CaSr2InO in P4/mmm by r²SCAN → cell length a 5.316 Å, c lattice constant 4.688 Å, mass density 4.338 g/cm^3, average distance from each atom to its closest neighbor 2.710 Å, mean Ca–neighbor distance (2 nearest neighbors) 2.344 Å
Cr₄N in Cmmm, orthorhombic, 5 GPa by HSE (remark: without LO-TO splitting) → highest-frequency Γ mode without LO–TO splitting 634 cm⁻¹
AlGaPt₂ in I4/mmm, tetragonal by WC → cell volume per atom 14.6 Å³ per atom
MgHgS2 in C2/m by SG4 → electron band mass 0.42 mₑ
As₄O₂S₃Se in P1, triclinic by HSE06+D3(BJ) → electron band mass 0.29 mₑ
CuIn₂ in P4/mmm, tetragonal by PET-OMat-S (machine-learned potential) → formation energy 0.07 eV/atom
CdSe in Fm-3m, +2% biaxial strain in the (001) plane by r²SCAN → computed band-gap energy 0.00 eV [measured: unstrained CdSe (P63mc): band gap 1.75 eV (298 K)]
BaLi₂O₄Ti in I-42m, tetragonal by PBEsol+U → B0 80 GPa
AuCoHfZn in F-43m, cubic by SCAN (remark: not the ground state) → DOS near EF (about ±0.2 eV) 0.246 states/eV per atom, average Fermi velocity 5.965 10⁵ m/s, spin polarization near EF 49.92 %, largest on-site spin moment 1.753 μB
Ni₂Sc₂Si in Immm, orthorhombic by GGA-PBEsol (remark: without LO-TO splitting) → highest-frequency Γ mode without LO–TO splitting 391 cm⁻¹
Zr2N2S in P-3m1 by GGA-PBEsol → formation energy -1.85 eV/atom
C₂InPdTi₄ in P-6m2, hexagonal by HSE → cell volume per atom 13.9 Å³ per atom
titanium dioxide in P2₁/c, monoclinic, at the lattice parameters of HfO₂ by r²SCAN → average distance from each atom to its closest neighbor 1.849 Å, mean distance between the titanium site and the 7 closest atoms 2.187 Å
GeO₂Sn in P2₁, monoclinic by PET-OMat-S (machine-learned potential) → Γ-point frequency of the computational cell's topmost phonon branch 454.9 cm⁻¹, SnO–GeO mixing energy (P213 endmembers as reference) -9.920 meV per atom
Al₃As₅Ga₂ in Cm, monoclinic, 2 GPa by r²SCAN → cell volume per atom 22.3 Å³ per atom
Sn3Ge2Pb7 in Cm by HSE → formation energy 0.21 eV/atom